Simulation summary

the gas-phase protolysis W(CH3)6 + CH3OH → W(CH3O)(CH3)5 + CH4 | ωB97X-D3(BJ) | activation entropy at 298 K and 1 bar (from separated reactants, singlet path): -191.8 J/(mol K) | zero-point contribution to the activation enthalpy (from separated reactants, singlet path): 2.1 kJ/mol
gas-phase abstraction reaction of Al(CH3)3 with CF3 to give Al(CH2)(CH3)2 and CHF3 | ωB97X-D3(BJ) | activation entropy at 298 K and 1 bar (from separated reactants, doublet path): -158.0 J/(mol K) | zero-point contribution to the activation enthalpy (from separated reactants, doublet path): -9.0 kJ/mol
gas-phase protolysis Pt(CH3)2(cod) + CH3CH2OH → Pt(CH3CH2O)(CH3)(cod) + CH4, cod: 1,5-cyclooctadiene | ωB97X-D3(BJ) | activation entropy at 298 K and 1 bar (from separated reactants, singlet path): -188.4 J/(mol K) | zero-point contribution to the activation enthalpy (from separated reactants, singlet path): -6.4 kJ/mol
the gas-phase ligand exchange Ni(CH2CHCH2)Cp + SiCl4 → NiCpCl + SiCl3CH2CHCH2 | ωB97X-D3(BJ) | activation entropy at 298 K and 1 bar (from separated reactants, triplet path): -152.5 J/(mol K) | zero-point contribution to the activation enthalpy (from separated reactants, triplet path): -1.0 kJ/mol
the gas-phase protolysis MoHCp(CO)3 + HCl → MoHCl(CO)3 + CpH | ωB97X-D3(BJ) | activation entropy at 298 K and 1 bar (from separated reactants, singlet path): -139.1 J/(mol K) | zero-point contribution to the activation enthalpy (from separated reactants, singlet path): -1.0 kJ/mol
the gas-phase protolysis Si(CH3)3(OCH3) + CH3OH → Si(CH3)2(OCH3)2 + CH4 | ωB97X-D3(BJ) | activation entropy at 298 K and 1 bar (from separated reactants, singlet path): -178.2 J/(mol K) | zero-point contribution to the activation enthalpy (from separated reactants, singlet path): -1.7 kJ/mol
gas-phase reaction Ru(cymene) + C6H5OH → RuH(OC6H5)(cymene), second reactant: a molecular model of a phenolic hydroxyl; surface modeled: an oxidised carbon mask, or a resist; cymene: p-cymene | ωB97X-D3(BJ) (ωB97X-V for some structures) (remark: another of the model's groups binds in the highest saddle, which may lie too low) | activation entropy at 298 K and 1 bar (from separated reactants, triplet path): -200.1 J/(mol K) | zero-point contribution to the activation enthalpy (from separated reactants, triplet path): -11.1 kJ/mol
gas-phase oxidative addition Mo(EtCp)2 + CH4 → MoH(EtCp)2(CH3) | ωB97X-D3(BJ) | activation entropy at 298 K and 1 bar (from separated reactants, singlet path): -169.8 J/(mol K) | zero-point contribution to the activation enthalpy (from separated reactants, singlet path): 4.8 kJ/mol